r²SCAN + SOC predicts that holes in monazite-type LaAsO4 (P21/c) has a Seebeck coefficient at 300 K (doping 1e+18 per cm³) of 656 μV/K, a Seebeck coefficient at 300 K (doping 1e+19 per cm³) of 458 μV/K, a Seebeck coefficient at 300 K (doping 1e+20 per cm³) of 264 μV/K and a Seebeck coefficient at 300 K (doping 1e+21 per cm³) of 96 μV/K.
r²SCAN + SOC predicts that holes in the valence band of C10H12O14Y2 (#2) (remark: The holes are so heavy that they may hop rather than move in bands, which the calculation assumes) has a Seebeck coefficient at 300 K (doping 1e+18 per cm³) of 678 μV/K, a Seebeck coefficient at 300 K (doping 1e+19 per cm³) of 480 μV/K, a Seebeck coefficient at 300 K (doping 1e+20 per cm³) of 282 μV/K and a Seebeck coefficient at 300 K (doping 1e+21 per cm³) of 87 μV/K.
r²SCAN + SOC predicts that holes in the valence band of AlCdCuS3 (#8) (remark: The undoped crystal's own electrons and holes change the coefficient by 10 μV/K or more up to 10¹⁸ per cm³ at 900 K, and the second set's often at heavier doping and lower temperature too. Those values hang on the gap, and on giving electrons and holes the same relaxation time. r2SCAN usually makes a gap too narrow. HSE06 gives these bands a gap of 1.93 eV) has a Seebeck coefficient at 300 K (doping 1e+18 per cm³) of 616 μV/K, a Seebeck coefficient at 300 K (doping 1e+19 per cm³) of 417 μV/K, a Seebeck coefficient at 300 K (doping 1e+20 per cm³) of 219 μV/K and a Seebeck coefficient at 300 K (doping 1e+21 per cm³) of 52 μV/K.
HSE06 + SOC gives electrons in CdZn3S4 (P-43m) a Seebeck coefficient at 300 K (doping 1e+18 per cm³) of -286 μV/K, a Seebeck coefficient at 300 K (doping 1e+19 per cm³) of -115 μV/K and a Seebeck coefficient at 300 K (doping 1e+20 per cm³) of -30 μV/K.
r²SCAN + SOC gives holes in the valence band of monoclinic Al2Y4O9 (remark: The holes are so heavy that they may hop rather than move in bands, which the calculation assumes) a Seebeck coefficient at 300 K (doping 1e+18 per cm³) of 784 μV/K, a Seebeck coefficient at 300 K (doping 1e+19 per cm³) of 586 μV/K, a Seebeck coefficient at 300 K (doping 1e+20 per cm³) of 387 μV/K and a Seebeck coefficient at 300 K (doping 1e+21 per cm³) of 188 μV/K.
HSE06 + SOC gives holes in Ba2ZnSbN (P21/m) a Seebeck coefficient at 300 K (doping 1e+18 per cm³) of 458 μV/K, a Seebeck coefficient at 300 K (doping 1e+19 per cm³) of 265 μV/K, a Seebeck coefficient at 300 K (doping 1e+20 per cm³) of 101 μV/K and a Seebeck coefficient at 300 K (doping 1e+21 per cm³) of 13 μV/K.
r²SCAN + SOC predicts that electron transport in anatase TiO2 (#141) has a Seebeck coefficient at 300 K (doping 1e+18 per cm³) of -484 μV/K, a Seebeck coefficient at 300 K (doping 1e+19 per cm³) of -289 μV/K, a Seebeck coefficient at 300 K (doping 1e+20 per cm³) of -118 μV/K and a Seebeck coefficient at 300 K (doping 1e+21 per cm³) of -30 μV/K.
HSE06 + SOC predicts that electron transport in LiBa4CuO10C2 (#121) has a Seebeck coefficient at 300 K (doping 1e+18 per cm³) of -622 μV/K, a Seebeck coefficient at 300 K (doping 1e+19 per cm³) of -424 μV/K, a Seebeck coefficient at 300 K (doping 1e+20 per cm³) of -226 μV/K and a Seebeck coefficient at 300 K (doping 1e+21 per cm³) of -51 μV/K.
r²SCAN + SOC gives holes in the valence band of Pt4Ti2HfSb4 (#121) (remark: The undoped crystal's own electrons and holes change the coefficient by 10 μV/K or more up to 10¹⁹ per cm³ at 900 K, and the second set's often at heavier doping and lower temperature too. Those values hang on the gap, and on giving electrons and holes the same relaxation time. HSE06 gives these bands a gap of 1.36 eV) a Seebeck coefficient at 300 K (doping 1e+18 per cm³) of 587 μV/K, a Seebeck coefficient at 300 K (doping 1e+19 per cm³) of 390 μV/K, a Seebeck coefficient at 300 K (doping 1e+20 per cm³) of 210 μV/K and a Seebeck coefficient at 300 K (doping 1e+21 per cm³) of 84 μV/K.
HSE06 + SOC gives electron transport in PbSe (#63) a Seebeck coefficient at 300 K (doping 1e+18 per cm³) of -432 μV/K, a Seebeck coefficient at 300 K (doping 1e+19 per cm³) of -244 μV/K, a Seebeck coefficient at 300 K (doping 1e+20 per cm³) of -116 μV/K and a Seebeck coefficient at 300 K (doping 1e+21 per cm³) of -45 μV/K.
HSE06 + SOC gives electron transport in spinel Sc2ZnS4 a Seebeck coefficient at 300 K (doping 1e+18 per cm³) of -344 μV/K, a Seebeck coefficient at 300 K (doping 1e+19 per cm³) of -160 μV/K and a Seebeck coefficient at 300 K (doping 1e+20 per cm³) of -46 μV/K.
r²SCAN + SOC gives electron transport in PtBaGe (#198) (remark: The undoped crystal's own electrons and holes change the coefficient by 10 μV/K or more up to 10²¹ per cm³ at 300 K, up to 10²¹ at 600 K and up to 10²¹ at 900 K, and the second set's often at heavier doping and lower temperature too. Those values, of which some even have their sign reversed, hang on the overlap, and on giving electrons and holes the same relaxation time. HSE06 gives these bands no gap) a Seebeck coefficient at 300 K (doping 1e+18 per cm³) of 6 μV/K, a Seebeck coefficient at 300 K (doping 1e+19 per cm³) of 6 μV/K, a Seebeck coefficient at 300 K (doping 1e+20 per cm³) of 6 μV/K and a Seebeck coefficient at 300 K (doping 1e+21 per cm³) of 4 μV/K.
HSE06 + SOC predicts that electron transport in Sn2PtFeTa2 (#122) has a Seebeck coefficient at 300 K (doping 1e+18 per cm³) of -483 μV/K, a Seebeck coefficient at 300 K (doping 1e+19 per cm³) of -289 μV/K, a Seebeck coefficient at 300 K (doping 1e+20 per cm³) of -122 μV/K and a Seebeck coefficient at 300 K (doping 1e+21 per cm³) of -45 μV/K.
r²SCAN + SOC gives holes in the valence band of AuAgBaSe2 (#67) (remark: The undoped crystal's own electrons and holes change the coefficient by 10 μV/K or more up to 10¹⁸ per cm³ at 900 K, and the second set's often at heavier doping and lower temperature too. Those values hang on the gap, and on giving electrons and holes the same relaxation time. r2SCAN usually makes a gap too narrow. HSE06 gives these bands a gap of 1.26 eV) a Seebeck coefficient at 300 K (doping 1e+18 per cm³) of 397 μV/K, a Seebeck coefficient at 300 K (doping 1e+19 per cm³) of 207 μV/K and a Seebeck coefficient at 300 K (doping 1e+20 per cm³) of 67 μV/K.
r²SCAN + SOC gives holes in the valence band of CaH4P2O8 (#2) (remark: The holes are so heavy that they may hop rather than move in bands, which the calculation assumes) a Seebeck coefficient at 300 K (doping 1e+18 per cm³) of 748 μV/K, a Seebeck coefficient at 300 K (doping 1e+19 per cm³) of 550 μV/K, a Seebeck coefficient at 300 K (doping 1e+20 per cm³) of 352 μV/K and a Seebeck coefficient at 300 K (doping 1e+21 per cm³) of 159 μV/K.
HSE06 + SOC gives holes in the valence band of CuSrSF (#129) a Seebeck coefficient at 300 K (doping 1e+18 per cm³) of 651 μV/K, a Seebeck coefficient at 300 K (doping 1e+19 per cm³) of 453 μV/K, a Seebeck coefficient at 300 K (doping 1e+20 per cm³) of 255 μV/K and a Seebeck coefficient at 300 K (doping 1e+21 per cm³) of 70 μV/K.
r²SCAN + SOC gives holes in the valence band of BiSrF5 (#15) a Seebeck coefficient at 300 K (doping 1e+18 per cm³) of 635 μV/K, a Seebeck coefficient at 300 K (doping 1e+19 per cm³) of 437 μV/K, a Seebeck coefficient at 300 K (doping 1e+20 per cm³) of 239 μV/K and a Seebeck coefficient at 300 K (doping 1e+21 per cm³) of 59 μV/K.
HSE06 + SOC predicts that holes in ScAlO3 (R-3) has a Seebeck coefficient at 300 K (doping 1e+18 per cm³) of 793 μV/K, a Seebeck coefficient at 300 K (doping 1e+19 per cm³) of 595 μV/K, a Seebeck coefficient at 300 K (doping 1e+20 per cm³) of 397 μV/K and a Seebeck coefficient at 300 K (doping 1e+21 per cm³) of 207 μV/K.
DFT-HSE06 gives holes in the valence band of rock-salt HoP a Seebeck coefficient at 300 K (doping 1e+18 per cm³) of -5 μV/K, a Seebeck coefficient at 300 K (doping 1e+19 per cm³) of -5 μV/K, a Seebeck coefficient at 300 K (doping 1e+20 per cm³) of -3 μV/K and a Seebeck coefficient at 300 K (doping 1e+21 per cm³) of 16 μV/K.
r²SCAN + SOC predicts that electrons in Sr6ZrO8 (Fm-3m) has a Seebeck coefficient at 300 K (doping 1e+18 per cm³) of -493 μV/K, a Seebeck coefficient at 300 K (doping 1e+19 per cm³) of -307 μV/K, a Seebeck coefficient at 300 K (doping 1e+20 per cm³) of -167 μV/K and a Seebeck coefficient at 300 K (doping 1e+21 per cm³) of -55 μV/K.
HSE06 + SOC gives electrons in Zn(AsF6)F (Imma) a Seebeck coefficient at 300 K (doping 1e+18 per cm³) of -444 μV/K, a Seebeck coefficient at 300 K (doping 1e+19 per cm³) of -250 μV/K, a Seebeck coefficient at 300 K (doping 1e+20 per cm³) of -91 μV/K and a Seebeck coefficient at 300 K (doping 1e+21 per cm³) of -22 μV/K.
r²SCAN + SOC gives holes in Janus SnSeS (P3m1) (remark: The undoped crystal's own electrons and holes change the coefficient by 10 μV/K or more up to 10¹⁸ per cm³ at 900 K, and the second set's often at heavier doping and lower temperature too. Those values hang on the gap, and on giving electrons and holes the same relaxation time. r2SCAN usually makes a gap too narrow. HSE06 gives these bands a gap of 1.48 eV) a Seebeck coefficient at 300 K (doping 1e+18 per cm³) of 569 μV/K, a Seebeck coefficient at 300 K (doping 1e+19 per cm³) of 375 μV/K, a Seebeck coefficient at 300 K (doping 1e+20 per cm³) of 210 μV/K and a Seebeck coefficient at 300 K (doping 1e+21 per cm³) of 89 μV/K.
r²SCAN + SOC gives holes in the valence band of Sn2P2S6 (#148) a Seebeck coefficient at 300 K (doping 1e+18 per cm³) of 624 μV/K, a Seebeck coefficient at 300 K (doping 1e+19 per cm³) of 427 μV/K, a Seebeck coefficient at 300 K (doping 1e+20 per cm³) of 233 μV/K and a Seebeck coefficient at 300 K (doping 1e+21 per cm³) of 72 μV/K.
r²SCAN + SOC predicts that holes in the valence band of NbInCaO5 (#15) has a Seebeck coefficient at 300 K (doping 1e+18 per cm³) of 734 μV/K, a Seebeck coefficient at 300 K (doping 1e+19 per cm³) of 536 μV/K, a Seebeck coefficient at 300 K (doping 1e+20 per cm³) of 337 μV/K and a Seebeck coefficient at 300 K (doping 1e+21 per cm³) of 140 μV/K.
HSE06 + SOC gives holes in ZrP2Se6 (R3) a Seebeck coefficient at 300 K (doping 1e+18 per cm³) of 646 μV/K, a Seebeck coefficient at 300 K (doping 1e+19 per cm³) of 448 μV/K, a Seebeck coefficient at 300 K (doping 1e+20 per cm³) of 255 μV/K and a Seebeck coefficient at 300 K (doping 1e+21 per cm³) of 91 μV/K.
HSE06 + SOC predicts that electron transport in CdRbBr3 (#62) has a Seebeck coefficient at 300 K (doping 1e+18 per cm³) of -353 μV/K, a Seebeck coefficient at 300 K (doping 1e+19 per cm³) of -168 μV/K and a Seebeck coefficient at 300 K (doping 1e+20 per cm³) of -49 μV/K.
HSE06 + SOC gives holes in the valence band of olivine-type Mg2SiS4 (#62) a Seebeck coefficient at 300 K (doping 1e+18 per cm³) of 496 μV/K, a Seebeck coefficient at 300 K (doping 1e+19 per cm³) of 300 μV/K, a Seebeck coefficient at 300 K (doping 1e+20 per cm³) of 127 μV/K and a Seebeck coefficient at 300 K (doping 1e+21 per cm³) of 53 μV/K.
r²SCAN + SOC gives electron transport in PtSiS (#29) a Seebeck coefficient at 300 K (doping 1e+18 per cm³) of -418 μV/K, a Seebeck coefficient at 300 K (doping 1e+19 per cm³) of -234 μV/K, a Seebeck coefficient at 300 K (doping 1e+20 per cm³) of -100 μV/K and a Seebeck coefficient at 300 K (doping 1e+21 per cm³) of -37 μV/K.
r²SCAN + SOC gives holes in the valence band of FeMg2BaH8 (#164) (remark: The holes are so heavy that they may hop rather than move in bands, which the calculation assumes) a Seebeck coefficient at 300 K (doping 1e+18 per cm³) of 791 μV/K, a Seebeck coefficient at 300 K (doping 1e+19 per cm³) of 593 μV/K, a Seebeck coefficient at 300 K (doping 1e+20 per cm³) of 394 μV/K and a Seebeck coefficient at 300 K (doping 1e+21 per cm³) of 195 μV/K.
r²SCAN + SOC predicts that electron transport in Cd2OS (#8) (remark: The undoped crystal's own electrons and holes change the coefficient by 10 μV/K or more up to 10¹⁸ per cm³ at 900 K, and the second set's often at heavier doping and lower temperature too. Those values hang on the gap, and on giving electrons and holes the same relaxation time. r2SCAN usually makes a gap too narrow. HSE06 gives these bands a gap of 1.19 eV) has a Seebeck coefficient at 300 K (doping 1e+18 per cm³) of -220 μV/K, a Seebeck coefficient at 300 K (doping 1e+19 per cm³) of -77 μV/K and a Seebeck coefficient at 300 K (doping 1e+20 per cm³) of -24 μV/K.
HSE06 + SOC gives holes in the valence band of pyrochlore Ti2Y2O7 a Seebeck coefficient at 300 K (doping 1e+18 per cm³) of 700 μV/K, a Seebeck coefficient at 300 K (doping 1e+19 per cm³) of 502 μV/K, a Seebeck coefficient at 300 K (doping 1e+20 per cm³) of 307 μV/K and a Seebeck coefficient at 300 K (doping 1e+21 per cm³) of 130 μV/K.
HSE06 + SOC predicts that electrons in Ba3(BO3)P (P63/mmc) has a Seebeck coefficient at 300 K (doping 1e+18 per cm³) of -560 μV/K, a Seebeck coefficient at 300 K (doping 1e+19 per cm³) of -363 μV/K, a Seebeck coefficient at 300 K (doping 1e+20 per cm³) of -176 μV/K and a Seebeck coefficient at 300 K (doping 1e+21 per cm³) of -62 μV/K.